crystal & space group & functional & result \\
\hline
ordered Mg$_{0.25}$Zn$_{1.75}$Ga$_3$ & R$\bar{3}$, No. 148 & r2SCAN & interband ε2 (3 eV) 9.5; interband ε2 (5 eV) 1.9 \\
Au4AlGe & C2/c & r2SCAN & interband ε2 (0.5 eV) 135; interband ε2 (0.75 eV) 87; interband ε2 (1 eV) 55; interband ε2 (1.25 eV) 39; interband ε2 (1.5 eV) 31; interband ε2 (2 eV) 20 \\
Mg2PtBi & P4/mmm & r2SCAN & interband ε2 (3 eV) 6.0; interband ε2 (5 eV) 6.1 \\
Mg$_5$Si$_3$ & P4/ncc, No. 130 & r2SCAN & interband ε2 (3 eV) 27; interband ε2 (5 eV) 4.7 \\
MgTi$_4$GaC$_2$ & P$\bar{6}$m2, No. 187 & r2SCAN & interband ε2 (0.5 eV) 37; interband ε2 (0.75 eV) 37; interband ε2 (1 eV) 27; interband ε2 (1.25 eV) 20; interband ε2 (1.5 eV) 17; interband ε2 (2 eV) 16 \\
Y$_2$Ni$_3$P$_4$ & P$\bar{4}$m2, No. 115 & r2SCAN & interband ε2 (0.5 eV) 24; interband ε2 (0.75 eV) 25; interband ε2 (1 eV) 26; interband ε2 (1.25 eV) 24; interband ε2 (1.5 eV) 18; interband ε2 (2 eV) 14 \\
Ca$_8$Mg$_2$Ag & C2/m, No. 12 & r2SCAN & interband ε2 (3 eV) 2.9; interband ε2 (5 eV) 2.9 \\
ZrPdAu$_4$ & C2/m, No. 12 & r2SCAN & interband ε2 (3 eV) 19; interband ε2 (5 eV) 9.4 \\
YWMnSi$_2$ & I$\bar{4}$m2, No. 119 & r2SCAN & interband ε2 (3 eV) 16; interband ε2 (5 eV) 10 \\
NbS$_2$ & R$\bar{3}$m, No. 166 & r²SCAN+rVV10 & interband ε2 (3 eV) 2.3; interband ε2 (5 eV) 9.8 \\
Pd13Te3 & Fd-3m & r2SCAN & interband ε2 (0.5 eV) 105; interband ε2 (0.75 eV) 50; interband ε2 (1 eV) 28; interband ε2 (1.25 eV) 27; interband ε2 (1.5 eV) 20; interband ε2 (2 eV) 16 \\
Sc$_2$ZrSe$_4$ & C2/m, No. 12 & r2SCAN & interband ε2 (0.5 eV) 16; interband ε2 (0.75 eV) 23; interband ε2 (1 eV) 18; interband ε2 (1.25 eV) 14; interband ε2 (1.5 eV) 8.1; interband ε2 (2 eV) 3.9 \\